r²SCAN+SOC gives the (100) SrIr$_{2}$Ge$_{2}$ surface [I4/mmm, No. 139] (6.3 Å slab) (remark: doubtful) a mean density of states in a window of roughly ±0.2 eV centred on E$_{F}$ of 0.481 states/eV per atom.
HSE06 hybrid DFT gives the (11$\bar{2}$0) Y$_{4}$InSnC$_{2}$ surface [P$\bar{6}$m2, No. 187] (5.4 Å slab) a mean density of states in a window of roughly ±0.2 eV centred on E$_{F}$ of 0.156 states/eV per atom.
HISS predicts that a slab cut parallel to the (100) plane of Pd$_{7}$In (~8 Å thick, outermost In replaced by Cd) has a mean density of states in a window of roughly ±0.2 eV centred on E$_{F}$ of 0.588 states/eV per atom.
vdW-DF3-opt2 gives the (110) Pt$_{4}$AuCu surface [P4/mmm, No. 123] (5.9 Å slab) a mean density of states in a window of roughly ±0.2 eV centred on E$_{F}$ of 1.236 states/eV per atom.
BEEF-vdW gives SrZnGa [Imm2, No. 44] a mean density of states in a window of roughly ±0.2 eV centred on E$_{F}$ of 0.452 states/eV per atom.
r2SCAN meta-GGA predicts that the (100) KCuFCl$_{2}$ surface [I4/mcm, No. 140] (13.9 Å slab) has a mean density of states in a window of roughly ±0.2 eV centred on E$_{F}$ of 0.227 states/eV per atom.
DFT-LDA predicts that Y5PdIn4 [P4/mmm] has a mean density of states in a window of roughly ±0.2 eV centred on E$_{F}$ of 0.603 states/eV per atom.
GGA-PBEsol predicts that the (100) Mg$_{6}$RhAg surface [I4/mmm, No. 139] (4.6 Å slab) has a mean density of states in a window of roughly ±0.2 eV centred on E$_{F}$ of 0.690 states/eV per atom.
GGA-PBEsol predicts that the (11$\bar{2}$0) Ti$_{2}$CoNi$_{2}$Si$_{4}$ surface [P3m1, No. 156] (5.8 Å slab) has a mean density of states in a window of roughly ±0.2 eV centred on E$_{F}$ of 0.644 states/eV per atom.
GGA-PBEsol gives a (100) film of BaIn3Bi (about 7 Å thick, with Pb for the outermost In) (remark: doubtful) a mean density of states in a window of roughly ±0.2 eV centred on E$_{F}$ of 0.547 states/eV per atom.
vdW-DF2 gives the (100) Zr$_{2}$AgAl surface [I4/mmm, No. 139] (8.6 Å slab) a mean density of states in a window of roughly ±0.2 eV centred on E$_{F}$ of 1.085 states/eV per atom.
HSE06+D3(BJ) gives Nb$_{2}$RhS$_{6}$ [C2/m, No. 12] a mean density of states in a window of roughly ±0.2 eV centred on E$_{F}$ of 0.164 states/eV per atom.
GGA-PBEsol gives the (11$\bar{2}$0) SrAs surface [P$\bar{6}$m2, No. 187] (14.4 Å slab) (remark: doubtful) a mean density of states in a window of roughly ±0.2 eV centred on E$_{F}$ of 0.266 states/eV per atom.
GGA-PBEsol gives the (10-10) surface of VCu2 [P6/mmm] (14.3 Å film) a mean density of states in a window of roughly ±0.2 eV centred on E$_{F}$ of 0.807 states/eV per atom.
HISS gives Ti$_{4}$RhCo [P4/mmm, No. 123] a mean density of states in a window of roughly ±0.2 eV centred on E$_{F}$ of 0.439 states/eV per atom, an electron spin polarization in an energy window around E$_{F}$ of 14.75 % and a largest on-site spin moment of 1.667 Bohr magnetons.
r2SCAN meta-GGA gives the (001) Pd$_{3}$AsSe surface [C2/m, No. 12] (12.8 Å slab) a mean density of states in a window of roughly ±0.2 eV centred on E$_{F}$ of 0.587 states/eV per atom.
DFT-LDA predicts that the (100) surface of CrB-type VB [Cmcm] (4.5 Å film) has a mean density of states in a window of roughly ±0.2 eV centred on E$_{F}$ of 0.948 states/eV per atom.
GGA-PBEsol predicts that the (10$\bar{1}$0) AgIn surface [P6/mmm, No. 191] (18.1 Å slab) has a mean density of states in a window of roughly ±0.2 eV centred on E$_{F}$ of 0.408 states/eV per atom.
SG4 predicts that the (001) surface of Ti8In [I4/mmm] (7.8 Å film) has a mean density of states in a window of roughly ±0.2 eV centred on E$_{F}$ of 1.459 states/eV per atom.
r²SCAN+SOC gives the (001) Ba$_{3}$Sr surface [Cmcm, No. 63] (3.4 Å slab) a mean density of states in a window of roughly ±0.2 eV centred on E$_{F}$ of 2.663 states/eV per atom.
GGA-PBEsol gives the (001) CaNiSi$_{2}$ surface [Cmcm, No. 63] (7.8 Å slab) a mean density of states in a window of roughly ±0.2 eV centred on E$_{F}$ of 0.514 states/eV per atom.
HSE06 hybrid DFT gives the (100) Pu$_{2}$Ni$_{2}$Sn surface [P4/mbm, No. 127] (7.0 Å slab) (remark: not the ground state) a mean density of states in a window of roughly ±0.2 eV centred on E$_{F}$ of 0.423 states/eV per atom, an electron spin polarization in an energy window around E$_{F}$ of 44.86 % and a largest on-site spin moment of 4.878 Bohr magnetons.
GGA-PBEsol gives Au$_{3}$In$_{5}$Sb [Imm2, No. 44] a mean density of states in a window of roughly ±0.2 eV centred on E$_{F}$ of 0.318 states/eV per atom.
r2SCAN meta-GGA gives the (001) surface of FeCoNi [Pnma] (3.7 Å film) a mean density of states in a window of roughly ±0.2 eV centred on E$_{F}$ of 0.659 states/eV per atom, an electron spin polarization in an energy window around E$_{F}$ of -65.44 % and a largest on-site spin moment of 3.215 Bohr magnetons.